Calculated properties

vdW-DF2 predicts that BaZnCu (space group P-6m2) (on the lattice of BaAuCu) has a DOS within ~0.2 eV of EF of 0.734 states/eV per atom and a mean Fermi speed of 4.844 10⁵ m/s.
PBEsol predicts that ScTaN₂O (space group Pmc2₁) has a static dielectric constant ε0 of 33.4.